First-principles data

r2SCAN+rVV10 gives rhombohedral Bi₆SnSe₁₀ (bismuth tin selenide) in R-3m, rhombohedral a Se 4p orbital occupancy per atom of 4.5 and a VBM-referenced center of mass of the occupied Se 4p partial DOS of -2.54 eV.
r2SCAN meta-GGA gives Sc2Ir3Al in P63/mmc a mean Sc Bader volume of 10.6 Å3, a mean Ir Bader volume of 23.7 Å3 and a mean Al Bader volume of 5.4 Å3.
r2SCAN meta-GGA predicts that tetragonal intermetallic Mo₈Mn in I4/mmm, tetragonal has a G-modulus of 110 GPa, a Young's modulus of 286 GPa, a lateral contraction ratio ν of 0.30, a mass density of 9.84 g/cc, a hydrostatic bulk modulus of 239 GPa and a universal elastic anisotropy (A_U) of 0.15.
r2SCAN+rVV10 predicts that triclinic RbPuH₂Br₈ in P-1, triclinic has a Rb 4p orbital occupancy per atom of 6.0, a VBM-referenced center of mass of the occupied Rb 4p partial DOS of -9.33 eV, a Pu 6d orbital occupancy per atom of 2.5, a Pu 5f orbital occupancy per atom of 4.9, a VBM-referenced center of mass of the occupied Pu 5f partial DOS of -1.37 eV and a H 1s orbital occupancy per atom of 0.5.
r2SCAN meta-GGA predicts that CaCu2F8 in I422 has a single-crystal elastic constant C11 of 42.4 GPa, a single-crystal elastic constant C12 of 39.8 GPa, a single-crystal elastic constant C13 of 27.4 GPa, a single-crystal elastic constant C33 of 82.3 GPa, a single-crystal elastic constant C44 of 2.4 GPa and a single-crystal elastic constant C66 of 25.9 GPa.
r2SCAN + spin-orbit coupling predicts that orthorhombic KNa₂AuS₂ (potassium sodium gold sulfide) in Pnnm, orthorhombic has a band gap E_g including spin-orbit coupling (r2SCAN) of 2.87 eV.
r2SCAN meta-GGA gives tetragonal intermetallic Co₄Ir₃ in I4/mmm, tetragonal a mean Co Bader volume of 10.2 Å3 and a mean Ir Bader volume of 15.7 Å3.
r2SCAN+U gives orthorhombic Sr₂YFe₂AlO₇ in Ima2, orthorhombic a maximum spin moment within an atomic sphere of 3.28 μ_B, a mean spin-splitting energy over the uppermost 1 eV of the occupied bands of 0.009 eV and a mean spin splitting ⟨ΔE_s⟩ of the empty bands (lowest 1 eV) of 0.004 eV.
r2SCAN meta-GGA gives monoclinic La₂ZnPtO₆ (lanthanum zinc platinum oxide) in P2₁/c, monoclinic a Pt 5d orbital occupancy per atom of 7.6, a VBM-referenced center of mass of the occupied Pt 5d partial DOS of -3.63 eV, an O 2p orbital occupancy per atom of 4.9 and a VBM-referenced center of mass of the occupied O 2p partial DOS of -2.99 eV.
r2SCAN meta-GGA gives La2Rh4IrB4 in Fmmm a bulk modulus K of 196 GPa.
r2SCAN meta-GGA predicts that hexagonal intermetallic Pd₃Zn in P6₃/mmc, hexagonal has a resistivity × MFP, worst axis of 9.28 ×10⁻¹⁶ Ω m².
r2SCAN shifted to the HSE06 gap predicts that orthorhombic SrLuCuSeS₂ in Cmcm, orthorhombic has a calculated offset of the absorption onset above the band gap of 0.84 eV, a photon energy at which the direct absorption coefficient reaches 10 μm⁻¹ of 3.99 eV, a direct optical absorption coefficient α at λ = 589 nm of 0.00 per μm and a η_max of an ideal 0.5 μm thick solar cell (direct transitions only) of 6.2 %.